DFT results

crystal & system & functional & remark & E_vac − E_CBM(bulk) at the surface with the higher vacuum level [eV] & EA (bulk band edge, lower-vacuum-level surface) [eV] \\
\hline
t-Hf0.5Zr0.5O2 (101) slab in vacuum (P42/nmc, 5 cation layers) & Miller indices referred to a 3.6 × 3.6 × 5.2 Å cell, alternating Hf and Zr planes, 4 HF adsorbed per 45 Å² cell on each surface & one-shot HSE06 on r²SCAN+rVV10 orbitals and geometries & not checked against measurements; it may have no barrier to the lower form; sensitive to the arrangement of H; only metastable; the k-mesh can miss a band edge & 1.99 & 1.96 \\